diamond-cubic Ge, pair made of substitutional bismuth and substitutional phosphorus (Bi_Ge–P_Ge), total magnetic moment 1 μB for q = +1 and 0 μB for q = 0 | HSE06 (remark: one charge is never the lowest (negative U); it has rearranged away from the named sites) | donor level (+1/0) above E_v 0.18 eV | donor level (+1/0) below E_c 0.61 eV
Al4Sb3As (P-43m, cubic), vanadium substituting for aluminum, ordered alloy | HSE06 (remark: this method missed its lab check on levels) | zero-phonon line (ZPL) for hole capture at q = -1 0.88 eV | relaxation energy for hole capture in charge state -1 0.16 eV | ⟨ħω⟩ (h⁺ capture, initial q = -1) 25 meV | lower bound on the Huang–Rhys factor S for hole capture in charge state -1 6.3 | classical activation energy for non-radiative capture of a hole by the defect with charge -1 0.83 eV | E_em (radiative h⁺ capture, initial charge -1) 0.72 eV
Si–C bond cleavage by aqueous NH2O⁻ in the low-k organosilicate cluster model Si(OH)2F-CH3, 3 additional explicit H₂O, etchant at 1 mol L⁻¹, associative reaction path | ωB97M-V/C-PCM//B3LYP-D4 (remark: this method missed its lab check) | product-complex free energy at 25 °C, referenced to the free reactants -118.9 kJ/mol
SiO2/Si(110) interface, Si atom (bonded to 2 O at 1.61 to 1.62 Å and 2 Si at 2.30 to 2.33 Å; bonded to the added O; 1.1 Å into the Si from the interface) at interstitial O (charge 0; 0.7 Å into the Si from the interface) in a stack | r2SCAN ΔSCF on HSE06 geometries (remark: atoms' shifts narrowly missed their lab check; one small model of the interface; the frozen core made Si's shifts 12% too large in test molecules) | Si 2p BE shift (zero at the mean line inside defect-free Si) 1.19 eV
β-Si3N4(0001) with 6.0 NH2 and 6.0 NH per nm², band of the antisymmetric deformation of CH3 bonded to C (mixed with the scissor of CH2 bonded to two C; 3 modes per cell) at the reacting site after the step N-H* + Si(nPr)(OMe)3 → N-Si(nPr)(OMe)2* + MeOH, 1.5 nm² cell | r2SCAN+rVV10 (remark: not checked against measurements; the product may have lower forms) | per-cell infrared absorption intensity for light polarized normal to the surface 4.9 km/mol
bare Ag(111), ordered monolayer of the phosphonic acid C8H19O3P (R-PO(OH)2 → RPO3* + H2, R = octyl), 3.47 molecules per nm², 1 per cell | optB88-vdW on rev-vdW-DF2 geometries (remark: this kind of calculation missed its lab check; such changes were mostly too negative; noisy by about 0.05 eV) | ΔΦ 0.21 eV
dissociation of adsorbed (CH3)3CNH2 into adsorbed (CH3)3CNH and H on Mo(110) with 1.7 preadsorbed ethylbenzene molecules per nm², 1.75 nm² cell, PhEt: ethylbenzene | RPBE//rev-vdW-DF2 (remark: the barrier may be too high, as the path starts above the reactants' lowest state; the layer rearranges into a higher form than its reference, and a lower one may exist; the search may have missed a lower arrangement of the layer) | activation barrier relative to the adsorbed reactant 1.21 eV
α-Al2O3, gold substituting for aluminum (Au_Al), total magnetic moment 1 μB for q = +1 and 2 μB for q = 0 | DD-r2SCAN | donor level (+1/0) above E_v 3.23 eV | donor level (+1/0) below E_c 6.92 eV
Al(CH3)2_ad on the CoAl(110) facet terminated by both Al and Co in the presence of 14.3 preadsorbed aluminum atoms per nm², A = 0.91 nm² | optB88-vdW//rev-vdW-DF2 (remark: the same calculation in rev-vdW-DF2 missed its lab check on clean surfaces; an adsorbed state may be short-lived) | E_form (ref. Al(s), CH4(g), H2(g)) 0.45 eV | shift in adsorption energy vs. the clean surface (positive if weaker) 0.66 eV
reaction Ni(Me-amd)2* → Ni(Me-amd)* + Me-amd* on Al/Ni-terminated NiAl(110) precovered with 2.4 Me-amd per nm², 1.64 nm² cell, Me-amd: N,N'-dimethylacetamidinate | r2SCAN+rVV10//rev-vdW-DF2 (remark: the same calculation in rev-vdW-DF2 missed its lab check on clean surfaces' barriers; an adsorbed state may be short-lived; the barrier may be far too high, as the path may not begin at the reactant's lowest pose; the saddle has no imaginary mode on a rigid slab) | activation barrier relative to the adsorbed reactant 0.66 eV
HfSiO4 (I41/amd), P on Si's site next to a vacancy of O, charge 0, spin 1/2, about Cs symmetry, nucleus: O with 1 P at 1.61 Å and 2 Hf at 2.25 to 2.31 Å, 2.25 Å from the atom with the most spin | DD-PBE0 on HSE06 geometries (remark: this charge is never the stable one) | ¹⁷O Fermi contact term 8.23 MHz | A_dip(¹⁷O) (A∥ = A_iso + 2A_dip) 0.53 MHz | ¹⁷O quadrupolar coupling constant C_Q -5.07 MHz | Voronoi spin population of the atom 0.004 electrons
Nb dissolved interstitially in amorphous silicon nitride SiN:H with 20% H, average of the lowest-energy sites of the cells | HSE06 on r2SCAN geometries (remark: not checked against measurements; the glass is a bond-switching model; the guest binds to a flaw of the glass in some cells) | transition level (+4/+3) above E_v 0.33 eV | triple donor level (+3/+2) above E_v 1.28 eV
Ru (P6_3/mmc, hexagonal), ordered alloy formed by replacing 1 out of every 16 Ru atoms with Sc, cell formula Ru15Sc, SG P-6m2, charge 0, tensile axis [0001], other σ_ij = 0 | r2SCAN (remark: run without spin, though a magnetic state lies lower at the highest stress) | true stress at 1% elongation 4.68 GPa | true stress at 2.5% elongation 11.1 GPa | true stress at 5% elongation 20.1 GPa | true stress at 7.5% elongation 27.0 GPa | true stress at 10% elongation 30.4 GPa | true stress at 12.5% elongation 31.1 GPa
interstitial H near the Si3N4/Si(111) interface, interface 2, 0.1 Å deep in a-Si3N4, charge +1 with 1 N neighbours, charge -1 with 1 Si neighbours, Fermi energy at the silicon valence-band top, H2-molecule reservoir | HISS (remark: one site in one model; not checked against measurements) | E_f (q = +1) -0.16 eV | E_f (q = 0) 0.53 eV | E_f (q = -1) 1.53 eV
unfunctionalized (10-10) face of ZnO in the wurtzite structure, C atom (in C3H7O; bonded to 3 H and C; one of 2 alike) of the adsorbed product of the step Ti(OiPr)4 → Ti(OiPr)3* + OiPr*, 0.75 nm⁻² coverage | PBEsol ΔSCF on r2SCAN+rVV10 geometries (remark: not checked against measurements; the product may have lower forms) | core-level C 1s binding-energy shift (relative to C bonded to 3 H and C in gaseous Ti(OiPr)4) -0.36 eV
InGaZnO4 (P2/m, monoclinic), pair made of nitrogen substituting for oxygen and nitrogen substituting for oxygen (N_O–N_O), Ga and Zn ordered in rows, charge +2, spin 1, on the O site with 2 Ga and 2 Zn at a mean 1.99 Å and the O site with 3 In and 1 Zn at a mean 2.12 Å, about C1 symmetry, nucleus: In with 5 O at 2.08 to 2.31 Å and 1 N at 2.22 Å, 2.22 Å from the atom with the most spin | HSE06 (remark: the ground state is unsure; the isotropic part lacks core polarization) | isotropic part of the ¹¹⁵In hyperfine interaction 210 MHz | axial component of the ¹¹⁵In hyperfine tensor, (A∥ − a_iso)/2 13.7 MHz